## monoclinic zirconia, C-Ca pair (C_O–Ca_Zr), charge -2, on the O site with 3 Zr at 2.05 to 2.16 Å, atom: Ca with 6 O at 2.20 to 2.38 Å, part of the defect
r2SCAN ΔSCF results
remark: such values missed their lab check, which had only other elements
Ca 2p BE shift referenced to the calcium-on-zirconium defect with charge -2: 0.28 eV
Ca 2p initial-state CLS vs. Ca_Zr (q = -2): 0.38 eV
core-hole screening contribution to the Ca 2p binding-energy shift with respect to substitutional Ca_Zr with charge -2: -0.10 eV